Simulation summary

pristine amorphous Al2O3, etch step PF3(g) → F (on 1 Al) + PF2 (on 1 O) (PF3 breaking its P-F bond), 1.11 nm² surface cell
functional: r2SCAN+rVV10
remark: one patch of a glass that a learned potential made; charges from the smooth valence density
Bader charge of the reacting O atom at the transition state: -1.54 e
Bader charge of the reacting Al atom at the transition state: 2.49 e
Bader charge of the reacting P atom at the transition state: 2.25 e
Bader charge of the reacting F atom at the transition state: -0.80 e